| crystal | symmetry | theory | result |
|---|---|---|---|
| PbCu2(TeO3)2Cl2 | P21 | r²SCAN+U | total magnetic moment per atom 0.0 μB per atom |
| SrMg5Zn3 | Cmcm | r²SCAN | colour parameter L* 88; CIE a* 2; color parameter b* 1; metric chroma C*_ab 2 |